With DFT-r2SCAN, we obtain for InBN2 (P-4m2) ((001) biaxial strain, ε = -2%) a ΔE vs. the undeformed cell of 9.923 meV/atom and an average in-plane stress (tensile positive) of -8.010 GPa.
Calculations on wurtzite BP (P63mc) (+3% uniaxial strain along [0001]) with RPBE yield a ΔE vs. the undeformed cell of 13.49 meV/atom and an applied uniaxial stress (σ > 0 for tension) of 11.79 GPa.
Calculations on α-B6O ((0001) biaxial strain, ε = -3%) with PET-OMAD-S (machine-learned potential) yield a ΔE vs. the undeformed cell of 28.60 meV/atom and an average in-plane stress (tensile positive) of -22.24 GPa.
With DFT-PBE, we obtain for cubic CdF2 (under uniaxial strain of -2% in the [001] direction) a ΔE vs. the undeformed cell of 2.718 meV/atom and an applied uniaxial stress (σ > 0 for tension) of -2.710 GPa.
With PET-OMAD-S (machine-learned potential), we obtain for alpha-quartz SiO2 (P3121) (+1.2% biaxial strain in the (0001) plane) a ΔE vs. the undeformed cell of 0.960 meV/atom and an average in-plane stress (tensile positive) of 0.970 GPa.
With PBE+D3, we obtain for AlBNP (R3m) (+3% shear strain between [1-100] and [0001]) a ΔE vs. the undeformed cell of 2.765 meV/atom and a shear component of the stress tensor of 2.544 GPa.
Calculations on fcc Al ((001) biaxial strain, ε = -1.5%) with PET-MAD-S 1.6 (machine-learned potential) yield a ΔE vs. the undeformed cell of 2.534 meV/atom and an average in-plane stress (tensile positive) of -1.812 GPa.
With PBEsol+D3(BJ), we obtain for ordered AlP0.5Sb0.5 (P-4m2) (uniaxially strained by +2.4% along [110], zero transverse strain) a ΔE vs. the undeformed cell of 4.260 meV/atom and an applied uniaxial stress (σ > 0 for tension) of 2.481 GPa.